| compound | space group | method | calculated VBM–CBM gap [eV] |
|---|---|---|---|
| LaPt2Zn2 | P4/mmm | HSE06 | 0.0 |